DFT results

## HfSiO4 with a crystalline NiPd overlayer, interfacial oxygen 7 nm⁻²
r2SCAN meta-GGA results
remark: a learned potential made the glass
work function of the separated electrode: 5.752 eV
work of adhesion Wad for rigid separation: 1.225 J/m2

## crystalline Os3Pt on amorphous HfSiO4 with 2 O/nm² between them
r2SCAN meta-GGA results
remark: a learned potential made the glass
work function of the separated electrode: 5.698 eV
work of adhesion Wad for rigid separation: 1.013 J/m2

## largely disordered BaNb on amorphous Al2O3 with 7 O/nm² between them
r2SCAN meta-GGA results
remark: a learned potential made the glass
work function of the separated electrode: 2.431 eV

## crystalline VC on amorphous ZrO2
r2SCAN meta-GGA results
remark: a learned potential made the glass
work function of the separated electrode: 4.168 eV
work of adhesion Wad for rigid separation: 1.373 J/m2

## ZrO2 with a Ni overlayer
r2SCAN meta-GGA results
remark: a learned potential made the glass
work function of the separated electrode: 4.381 eV
work of adhesion Wad for rigid separation: 1.944 J/m2

## ZrO2 with a Ta3Sn overlayer
r2SCAN meta-GGA results
remark: a learned potential made the glass
work function of the separated electrode: 4.246 eV
work of adhesion Wad for rigid separation: 1.542 J/m2

## crystalline Hf3WC4 on amorphous Al2O3
r2SCAN meta-GGA results
remark: a learned potential made the glass
work function of the separated electrode: 3.325 eV
work of adhesion Wad for rigid separation: 1.512 J/m2

## Ni3Al on amorphous ZrO2
r2SCAN meta-GGA results
remark: a learned potential made the glass
work function of the separated electrode: 4.295 eV
work of adhesion Wad for rigid separation: 2.069 J/m2

## Al2O3 with a crystalline MoWN2 overlayer
r2SCAN meta-GGA results
remark: a learned potential made the glass
work function of the separated electrode: 4.754 eV
work of adhesion Wad for rigid separation: 2.109 J/m2

## ZrO2 with a crystalline MoW overlayer, interfacial oxygen 4.5 nm⁻²
r2SCAN meta-GGA results
remark: a learned potential made the glass
work function of the separated electrode: 5.218 eV
work of adhesion Wad for rigid separation: 2.751 J/m2

## ZrO2 with an Au3Ni overlayer
r2SCAN meta-GGA results
remark: a learned potential made the glass
work function of the separated electrode: 4.985 eV
work of adhesion Wad for rigid separation: 0.877 J/m2

## ZrO2 with a crystalline MoZrN2 overlayer
r2SCAN meta-GGA results
remark: a learned potential made the glass
work function of the separated electrode: 2.899 eV
work of adhesion Wad for rigid separation: 2.806 J/m2